{"formula": "Cu2ZnSiTe2S2", "sg": "C2", "xc": "HSE06 with spin-orbit coupling where it matters, averaged at 300 K, over all directions", "HSE06 mean hole effective mass m_h* [m0]": 0.63}
{"formula": "MgSb2Te4", "sg": "R-3m", "xc": "HSE06 with spin-orbit coupling where it matters, averaged at 300 K, over all directions", "HSE06 mean hole effective mass m_h* [m0]": 0.35}
{"formula": "orthorhombic CuInTeS", "sg": "No. 24", "xc": "HSE06 with spin-orbit coupling where it matters, averaged at 300 K, over all directions", "HSE06 mean hole effective mass m_h* [m0]": 0.39}
{"formula": "trigonal Cd₃PCl₃", "sg": "No. 164", "xc": "HSE06 with spin-orbit coupling where it matters, averaged at 300 K, over all directions", "HSE06 mean hole effective mass m_h* [m0]": 24.28}
{"formula": "trigonal CaZn₂As₂", "sg": "No. 164", "xc": "HSE06 with spin-orbit coupling where it matters, averaged at 300 K, over all directions", "HSE06 mean hole effective mass m_h* [m0]": 0.34}
{"formula": "monoclinic CuCdGaS₃", "sg": "No. 9", "case": "carriers: holes", "xc": "HSE06 with spin-orbit coupling where it matters, averaged at 300 K, over all directions", "HSE06 mean hole effective mass m_h* [m0]": 0.86}
{"formula": "orthorhombic Ba₂CdTe₃", "sg": "No. 62", "xc": "HSE06 with spin-orbit coupling where it matters, averaged at 300 K, over all directions", "HSE06 mean hole effective mass m_h* [m0]": 0.66}
{"formula": "monoclinic BaTbAgS₃", "sg": "No. 12", "xc": "HSE06 with spin-orbit coupling where it matters, averaged at 300 K, over all directions", "remark": "without spin-orbit coupling", "HSE06 mean hole effective mass m_h* [m0]": 0.72}
{"formula": "tetragonal CuAlSiSe₄", "sg": "No. 82", "xc": "HSE06 with spin-orbit coupling where it matters, averaged at 300 K, over all directions", "HSE06 mean hole effective mass m_h* [m0]": 1.34}
{"formula": "tetragonal AgIn₃As₂Se₂", "sg": "No. 115", "xc": "HSE06 with spin-orbit coupling where it matters, averaged at 300 K, over all directions", "HSE06 mean hole effective mass m_h* [m0]": 0.60}
{"formula": "tetragonal BaZrN₂", "sg": "No. 129", "xc": "HSE06 with spin-orbit coupling where it matters, averaged at 300 K, over all directions", "HSE06 mean hole effective mass m_h* [m0]": 0.64}
{"formula": "rock salt indium mononitride", "sg": "No. 225", "xc": "HSE06 with spin-orbit coupling where it matters, averaged at 300 K, over all directions", "HSE06 mean hole effective mass m_h* [m0]": 0.53}
{"formula": "indium monoarsenide", "xc": "HSE06 with spin-orbit coupling where it matters, averaged at 300 K, over all directions", "HSE06 mean hole effective mass m_h* [m0]": 0.45, "measured": "hole mass 0.41 m_e (298 K)"}
{"formula": "InSiS3", "sg": "R-3", "xc": "HSE06 with spin-orbit coupling where it matters, averaged at 300 K, over all directions", "HSE06 mean hole effective mass m_h* [m0]": 0.91}
{"formula": "rhombohedral PrInS₂", "sg": "No. 166", "xc": "HSE06 with spin-orbit coupling where it matters, averaged at 300 K, over all directions", "remark": "without spin-orbit coupling", "HSE06 mean hole effective mass m_h* [m0]": 0.29}
{"formula": "monoclinic Cu₂ZnSnTe₂Se₂", "sg": "No. 5", "xc": "HSE06 with spin-orbit coupling where it matters, averaged at 300 K, over all directions", "HSE06 mean hole effective mass m_h* [m0]": 0.50}